Calculated properties

According to r²SCAN, Dy<sub>4</sub>Ba<sub>3</sub>O<sub>9</sub> (R32) (remark: without LO-TO splitting) has a highest zone-center phonon of 671 cm⁻¹.
At the r²SCAN level, Hg2OCl (C2/c) shows an isochoric specific heat at 298 K of 0.202 J/(g K).
According to r²SCAN, Li<sub>4</sub>SeO<sub>5</sub> (C2/c) (absolute temperature 600 K) has a median free path (heat carriers) of 17 nm, a median speed (heat carriers) of 3.8 km/s and a median lifetime (heat carriers) of 4.0 ps.
According to r²SCAN, IrLa<sub>2</sub>NaO<sub>6</sub> (P2<sub>1</sub>/c) (absolute temperature 600 K) has a median free path (heat carriers) of 12 nm, a median speed (heat carriers) of 2.5 km/s and a median lifetime (heat carriers) of 5.0 ps.
At the r2SCAN+rVV10 level, In2Sn2S5 (C2/m) (remark: without LO-TO splitting) shows a highest zone-center phonon of 340 cm⁻¹.
According to r²SCAN, Al<sub>2</sub>ZnSeS<sub>3</sub> (P1) has a strongest Raman line of 221 cm-1, a strongest Raman line percent of area of 30, a strongest Raman line efficiency of 290 ×10⁻⁹ per cm per sr, a total Raman efficiency of 960 ×10⁻⁹ per cm per sr and a mean electronic permittivity of 4.96.
According to r²SCAN, Ag3Rh(PO4)2 (C2/m) (remark: has imaginary modes; without LO-TO splitting) has a highest zone-center phonon of 1100 cm⁻¹.
At the r²SCAN level, VSc<sub>3</sub>O<sub>7</sub> (C222<sub>1</sub>) (remark: has imaginary modes) shows an electronic permittivity of 5.80, a refractive index of 2.41, a birefringence of 0.065, a reflectance below the gap of 0.171, an electronic polarisability of 17.6 Å³ per formula unit and a highest polar longitudinal frequency of 906 cm-1.